We ran our DFT code (PBE, 216 sites) and PyCCE on the NV⁻ center in diamond with 0.5% ¹³C under (−1.5, +1.5, 0)% strain and found that its a_iso(¹³C) at C1 is 126 MHz, its number of nuclear memory qubits per defect is 0.177, its Ramsey coherence time T2* is 3.90 µs and its Hahn-echo coherence time T2 is 1.92 ms.
When the singly negative NV centre in zinc-blende SiC with back-site tin, a lattice strain of (0, 0, +1)% and a nuclear spin bath of 2.1% ¹³C and 2.2% ²⁹Si is calculated with our DFT code (PBE, 216 sites) and PyCCE, the a_iso(¹³C) at C1 is 74.3 MHz, the number of nuclear memory qubits per defect is 0.462, the Ramsey coherence time T2* is 0.904 µs and the Hahn-echo coherence time T2 is 1.57 ms.
When the NV defect (q = −1) with one tin atom each in the side and back positions in zinc-blende SiC with 2% carbon-13, 2.5% silicon-29 and strain components of +2%, +1% and 0% is calculated with VASP (HSE06) and PyCCE, the a_iso(¹³C) at C1 is 112 MHz, the number of nuclear memory qubits per defect is 0.401 and the Ramsey coherence time T2* is 2.29 µs.